monoclinic HfO2 [P21/c], C on O's site next to interstitial F / r²SCAN (remark: C_O–F_i can rearrange into a lower defect; F_i can rearrange into a lower defect) / pairing energy (positive if bound) for (C_O–Fᵢ)[0] formed from C_O[+1] + Fᵢ[-1]: 1.84 eV / pairing energy (positive if bound) for (C_O–Fᵢ)[-3] formed from C_O[-2] + Fᵢ[-1]: -0.17 eV
monoclinic zirconia [P2₁/c, no. 14], complex of F substituting for O and a H interstitial / r²SCAN / pairing energy (positive if bound) for (F_O–Hᵢ)[+2] formed from F_O[+1] + Hᵢ[+1]: -0.11 eV / pairing energy (positive if bound) for (F_O–Hᵢ)[0] formed from F_O[+1] + Hᵢ[-1]: 0.38 eV
HfZrO4 [Pc], F on O's site next to a vacancy of Hf, an ordered alloy / HSE06 (remark: F_O–v_Hf(+1) can rearrange into a lower defect; the host may rearrange around F_O–v_Hf(+1); F_O–v_Hf can rearrange into a lower defect; v_Hf(0) can rearrange into a lower defect; the host may rearrange around v_Hf(0); v_Hf can rearrange into a lower defect) / pairing energy (positive if bound) for (F_O–V_Hf)[+1] formed from F_O[+1] + V_Hf[0]: 0.51 eV
β-gallium oxide [C2/m, no. 12], complex of Al substituting for Ga and an O interstitial / HSE06 / pairing energy (positive if bound) for Fermi level in the middle of the gap: 0.12 eV / pairing energy (positive if bound) for Fermi level at the conduction band minimum: 0.19 eV / pairing energy (positive if bound) for neutral pair from neutral constituents: 0.12 eV